Calculated properties

Compound  Symmetry  Method  Remark  ΔHf [eV atom⁻¹]
Ca3 O3 S4 Ta2  No. 173  DFT (PBEsol)  -  -2.2
Al1 Lu3 O1  No. 221  MACE-MPA-0 (machine-learned potential)  -  -1.4
Cd1 In2 S4  No. 166  rev-vdW-DF2  -  -0.6
Ag1 Au1 Ga2 Se8  No. 2  HSE06 hybrid DFT  doubtful: it includes the strain energy of another functional's geometry  -0.1
In2 Mo1 Ni12 V1  No. 139  r2SCAN meta-GGA  -  -0.1
Ba1 Hg1 Si1 Sr1  No. 216  DFT (PBEsol)  -  -0.4
Pb1 Ru2 S6  No. 162  DFT (PBEsol)  -  -0.4
WMn2GaB4  Pmmm  BEEF-vdW  -  -0.3